First-principles data

| formula | symmetry | system | theory | net moment [μB per atom] |
|---|---|---|---|---|
| molybdenum iron cobalt boride Mo4FeCoB4 | P4/m | +1% (110) biaxial strain | DFT-PBE | 0.20 |